Computed values

1. B/P co-doped amorphous silica (3 B and 2 P per 14 Si, Si$_{28}$B$_{6}$P$_{4}$O$_{75}$ supercell), reaction P=O + HF → P(F)-OH of one molecule with one P=O bond, at one 1.45 Å bond picked as typical, with the attacked P bonded to O at 1.45, O at 1.54, O at 1.57 and O at 1.60 Å, and the double bond's O to 1 P, in the product: r2SCAN+rVV10 (remark: the glass is a bond-switching model) distance from the attacked P to the double bond's O 1.58 Å, distance from the attacked P to the molecule's F 1.68 Å, distance from the molecule's F to the transferred H 2.06 Å, distance from the double bond's O to the transferred H 0.97 Å
2. Si$_{32}$P$_{4}$O$_{74}$ supercell representing PSG with Si/P = 8, reaction P=O + HF → P(F)-OH of one molecule with one P=O bond, at one 1.46 Å bond picked for a low transition state, with the attacked P bonded to 4 O, and the double bond's O to 1 P, at the transition state: r2SCAN+rVV10 (remark: the glass is a bond-switching model; other bonds change too; the highest of 2 saddles) distance from the attacked P to the double bond's O 1.56 Å, distance from the attacked P to the molecule's F 1.96 Å, distance from the molecule's F to the transferred H 2.13 Å, distance from the double bond's O to the transferred H 0.98 Å